Calculated properties

- amorphous In-Ga-Zn oxide (In:Ga:Zn = 5:1:6), Zn atom (bonded to 4 O at 1.93 to 2.14 Å), defect-free, quenched sample 3: LAK on r2SCAN geometries (remark: such values missed their lab check; a learned potential made the glass) quadrupole coupling C_Q of ⁶⁷Zn -17.4 MHz
- amorphous In-Zn oxide (In:Zn = 1:5), Zn atom (bonded to 4 O and 1 H; to 4 O without the defect; 1.86 Å from the defect) at an O vacancy holding one H (charge -1; as H on metal; the missing O was bonded to 4 Zn; nearest metals Zn at 1.8 Å, Zn at 1.9 Å, Zn at 2.1 Å, Zn at 2.7 Å and Zn at 3.1 Å): DFT (r2SCAN) (remark: such values missed their lab check; a learned potential made the glass; it may ionize in a larger cell; metals trap two of the electrons, and in HSE06 such forms are almost never as stable as charge +1) quadrupole coupling C_Q of ⁶⁷Zn 6.9 MHz, field-gradient asymmetry η 0.76
- amorphous In-Zn-O with In:Zn = 1:3, Zn atom (bonded to 5 O at 2.01 to 2.15 Å), pristine, quenched model 1: r2SCAN with semicore states (remark: such values missed their lab check; a learned potential made the glass) quadrupole coupling C_Q of ⁶⁷Zn 11.5 MHz
- amorphous indium gallium zinc oxide with an atomic ratio of In:Ga:Zn = 2:1:1, Zn atom (bonded to 4 O; 3.88 Å from the defect) at an O vacancy holding one H (charge -1; as H on metal; the missing O was bonded to 2 In and 1 Ga; nearest metals Ga at 1.5 Å, In at 1.7 Å, In at 2.3 Å, Ga at 3.8 Å and In at 3.9 Å): HSE06 on r2SCAN geometries (remark: such values missed their lab check; a learned potential made the glass; metals trap two of the electrons, and in HSE06 such forms are almost never as stable as charge +1) quadrupole coupling C_Q of ⁶⁷Zn 15.4 MHz
- amorphous InGaZnO4 (cooled at 270 K/ps), Zn atom (bonded to 3 O; 3.97 Å from the defect) at an O vacancy holding one H (charge +1; as H on metal; the missing O was bonded to 1 In and 2 Zn; nearest metals Zn at 1.8 Å, In at 2.2 Å, Zn at 2.3 Å, In at 2.8 Å and Ga at 3.1 Å): DFT (r2SCAN) (remark: such values missed their lab check; a learned potential made the glass; includes a lasting rearrangement of the glass) quadrupole coupling C_Q of ⁶⁷Zn 38.2 MHz, field-gradient asymmetry η 0.58
- amorphous In-Ga-Zn oxide (In:Ga:Zn = 1:3:2), Zn atom (neighbours O at 2.01, 2.02, 2.06 and 2.23 Å; H at 1.78 Å; nearest metal In at 2.97 Å; 1.78 Å from the defect) at interstitial H (charge -1; as H on metal; nearest metals Zn at 1.8 Å, In at 1.9 Å, Ga at 2.7 Å, In at 3.2 Å and Ga at 3.2 Å): HSE06 on r2SCAN geometries (remark: such values missed their lab check; a learned potential made the glass; usually not the lowest form at this charge) quadrupole coupling C_Q of ⁶⁷Zn 19.8 MHz, field-gradient asymmetry η 0.51
- amorphous In-Zn-O with In:Zn = 1:2, Zn atom (bonded to 4 O at 1.95 to 2.03 Å), pristine, quenched model 2: r2SCAN with semicore states (remark: such values missed their lab check; a learned potential made the glass) quadrupole coupling C_Q of ⁶⁷Zn -18.9 MHz
- amorphous indium gallium zinc oxide with an atomic ratio of In:Ga:Zn = 2:1:2, Zn atom (bonded to 4 O; 3.98 Å from the defect) at an O vacancy holding one H (charge +1; as H on metal; the missing O was bonded to 1 In, 1 Ga and 1 Zn; nearest metals Ga at 1.6 Å, Zn at 2.0 Å, In at 2.4 Å, Zn at 3.5 Å and Zn at 3.7 Å): LAK on r2SCAN geometries (remark: such values missed their lab check; a learned potential made the glass) quadrupole coupling C_Q of ⁶⁷Zn -22.3 MHz
- amorphous In-Ga-Zn oxide (In:Ga:Zn = 4:1:1), Zn atom (bonded to 4 O at 1.95 to 2.03 Å), defect-free, quenched sample 2: r2SCAN with semicore states (remark: such values missed their lab check; a learned potential made the glass) quadrupole coupling C_Q of ⁶⁷Zn -16.9 MHz
- amorphous indium gallium zinc oxide with an atomic ratio of In:Ga:Zn = 3:1:2, Zn atom (bonded to 4 O; 3.66 Å from the defect) at interstitial H (charge -1; as H on metal; nearest metals In at 1.7 Å, In at 3.1 Å, In at 3.3 Å, Ga at 3.6 Å and Zn at 3.7 Å): DFT (r2SCAN) (remark: such values missed their lab check; a learned potential made the glass; usually not the lowest form at this charge) quadrupole coupling C_Q of ⁶⁷Zn 27.6 MHz, field-gradient asymmetry η 0.49
- amorphous In-Ga-Zn oxide (In:Ga:Zn = 1:1:2), Zn atom (bonded to 4 O at 1.90 to 2.03 Å) (the higher in coupling of 2 such), defect-free, quenched sample 1: HSE06 on r2SCAN geometries (remark: such values missed their lab check; a learned potential made the glass) quadrupole coupling C_Q of ⁶⁷Zn 20.1 MHz
- amorphous In-Ga-Zn oxide (In:Ga:Zn = 1:4:1), Zn atom (bonded to 4 O; 3.84 Å from the defect) at an O vacancy holding one H (charge -1; as H on metal; the missing O was bonded to 1 In and 2 Ga; nearest metals Ga at 1.5 Å, In at 1.6 Å, Ga at 2.3 Å, Ga at 3.3 Å and Zn at 3.6 Å): LAK on r2SCAN geometries (remark: such values missed their lab check; a learned potential made the glass; metals trap two of the electrons, and in HSE06 such forms are almost never as stable as charge +1) quadrupole coupling C_Q of ⁶⁷Zn 29.9 MHz
- amorphous In-Zn-O with In:Zn = 5:1, Zn atom (bonded to 5 O; 3.44 Å from the defect) at interstitial H (charge -1; as a hydroxyl; nearest metals Zn at 2.1 Å, In at 2.5 Å, In at 2.5 Å, In at 2.6 Å and In at 3.2 Å): DFT (r2SCAN) (remark: such values missed their lab check; a learned potential made the glass; it may ionize in a larger cell; metals trap two of the electrons, and in HSE06 such forms are almost never as stable as charge +1) quadrupole coupling C_Q of ⁶⁷Zn -19.3 MHz, field-gradient asymmetry η 0.59
- amorphous indium gallium zinc oxide with an atomic ratio of In:Ga:Zn = 2:2:1, Zn atom (bonded to 5 O; 3.27 Å from the defect) at interstitial H (charge -1; as a hydroxyl; nearest metals Zn at 2.5 Å, In at 2.7 Å, Zn at 2.7 Å, In at 3.0 Å and Ga at 3.1 Å): DFT (r2SCAN) (remark: such values missed their lab check; a learned potential made the glass; metals trap two of the electrons, and in HSE06 such forms are almost never as stable as charge +1; the sign means little, as η is near 1) quadrupole coupling C_Q of ⁶⁷Zn 18.6 MHz, field-gradient asymmetry η 0.90
- amorphous Ga-Zn-O with Ga:Zn = 1:5, Zn atom (bonded to 4 O; 3.41 Å from the defect) at interstitial H (charge -1; as a hydroxyl; nearest metals Zn at 2.4 Å, Zn at 2.4 Å, Zn at 2.6 Å, Zn at 2.6 Å and Zn at 3.3 Å): HSE06 on r2SCAN geometries (remark: such values missed their lab check; a learned potential made the glass; it may ionize in a larger cell; metals trap two of the electrons, and in HSE06 such forms are almost never as stable as charge +1; includes a lasting rearrangement of the glass) quadrupole coupling C_Q of ⁶⁷Zn 30.3 MHz
- amorphous indium gallium zinc oxide with an atomic ratio of In:Ga:Zn = 1:2:1, Zn atom (neighbours O at 1.91, 1.94, 1.96 and 2.15 Å; nearest metal Ga at 2.90 Å; 3.14 Å from the defect) at an O vacancy (charge +2; the missing O was bonded to 3 Ga; nearest metals Ga at 2.0 Å, Ga at 2.1 Å, Ga at 2.2 Å, Zn at 2.7 Å and Zn at 3.1 Å): LAK on r2SCAN geometries (remark: such values missed their lab check; a learned potential made the glass) quadrupole coupling C_Q of ⁶⁷Zn 27.8 MHz, field-gradient asymmetry η 0.58
- amorphous indium gallium zinc oxide with an atomic ratio of In:Ga:Zn = 4:2:3, Zn atom (bonded to 4 O at 1.90 to 2.05 Å), pristine, quenched model 1: DFT (r2SCAN) (remark: such values missed their lab check; a learned potential made the glass) quadrupole coupling C_Q of ⁶⁷Zn 22.8 MHz, field-gradient asymmetry η 0.79
- amorphous indium gallium zinc oxide with an atomic ratio of In:Ga:Zn = 1:1:4, Zn atom (bonded to 4 O; 3.43 Å from the defect) at an O vacancy holding one H (charge +1; as H on metal; the missing O was bonded to 4 Zn; nearest metals Zn at 2.1 Å, Zn at 2.3 Å, Zn at 2.4 Å, Zn at 2.6 Å and Zn at 3.3 Å): LAK on r2SCAN geometries (remark: such values missed their lab check; a learned potential made the glass; includes a lasting rearrangement of the glass; the sign means little, as η is near 1) quadrupole coupling C_Q of ⁶⁷Zn 14.9 MHz
- amorphous In-Zn-O with In:Zn = 2:1, Zn atom (neighbours O at 1.91, 1.91 and 1.93 Å; H at 1.66 Å; nearest metal In at 2.87 Å; 1.66 Å from the defect) at interstitial H (charge -1; as H on metal; nearest metals Zn at 1.7 Å, In at 2.0 Å, Zn at 2.7 Å, In at 2.8 Å and In at 3.2 Å): DFT (r2SCAN) (remark: such values missed their lab check; a learned potential made the glass; usually not the lowest form at this charge) quadrupole coupling C_Q of ⁶⁷Zn 16.5 MHz, field-gradient asymmetry η 0.54
- amorphous In-Ga-Zn oxide (In:Ga:Zn = 3:1:1), Zn atom (neighbours O at 1.96, 2.01 and 2.04 Å; H at 1.69 Å; nearest metal In at 3.10 Å; 1.69 Å from the defect) at an O vacancy holding two H (charge 0; as two H on metals; the missing O was bonded to 2 In and 2 Zn; nearest metals Zn at 1.9 Å, In at 2.2 Å, Zn at 2.5 Å, In at 2.5 Å and Zn at 3.0 Å): HSE06 on r2SCAN geometries (remark: such values missed their lab check; a learned potential made the glass) quadrupole coupling C_Q of ⁶⁷Zn 19.3 MHz, field-gradient asymmetry η 0.88
- amorphous In-Zn-O with In:Zn = 1:1, Zn atom (bonded to 3 O and 1 H; to 4 O without the defect; 1.78 Å from the defect) at an O vacancy holding one H (charge -1; as H on metal; the missing O was bonded to 2 In and 1 Zn; nearest metals In at 1.6 Å, In at 1.8 Å, Zn at 2.3 Å, In at 3.2 Å and In at 3.3 Å): LAK on r2SCAN geometries (remark: such values missed their lab check; a learned potential made the glass; the structure isn't a minimum in HSE06; it may ionize in a larger cell; metals trap two of the electrons, and in HSE06 such forms are almost never as stable as charge +1) quadrupole coupling C_Q of ⁶⁷Zn 30.5 MHz
- amorphous indium gallium zinc oxide with an atomic ratio of In:Ga:Zn = 2:1:3, Zn atom (bonded to 4 O; 3.04 Å from the defect) at interstitial H (charge -1; as H on metal; nearest metals Zn at 1.7 Å, In at 2.0 Å, Zn at 3.0 Å, In at 3.0 Å and Zn at 3.5 Å): HSE06 on r2SCAN geometries (remark: such values missed their lab check; a learned potential made the glass; usually not the lowest form at this charge) quadrupole coupling C_Q of ⁶⁷Zn -35.3 MHz